compound, case, functional, remark, P absorption energy E_abs referenced to gas-phase PH3 − 3/2 H2 (negative values are exothermic) [eV], ΔE vs. P(ads) [eV]
interstitial phosphorus just below the titanium (0001) surface, "1.9 P/nm², most stable site at a depth of 2.15–4.3 Å", rev-vdW-DF2, "this method missed its lab check on pure metals; magnetic, but relaxed without spin; a whole plane shifted sideways, so it may depend on the slab's size", -1.80, 0.53